Simulation summary

Q: What does r2SCAN meta-GGA give for tetragonal AgNaO (I4/mmm)?
A: The electronic contribution to the dielectric constant is 4.29, the lattice contribution to the static dielectric constant is 1.88, the index of refraction (n) is 2.07, the linear birefringence is 0.227, the sub-bandgap reflectance is 0.122 and the high-frequency polarizability α∞ is 6.38 Å³ per formula unit.